First-principles data

compound & space group & system & theory & remark & substitutional energy [eV] \\
\hline
MnZnS2 & P4/mmm & Fe substituting for Mn, 1 in 8 & r2SCAN & doubtful: it includes the strain energy of another functional's geometry & 1.45 \\
In2CTe & R3m & point defect Cl_Te, 1 in 7 & PET-MAD-S 1.6 (machine-learned potential) & - & -0.97 \\
ordered TiPtGe0.5Si0.5 & P-4m2 & point defect As_Ge, 1 in 4 & PBE & - & 0.80 \\
Sc7AlN8 & Cmmm & Mn substituting for Sc (site 3 of 3), 1 in 14 & PET-OMat-S (machine-learned potential) & - & 3.90 \\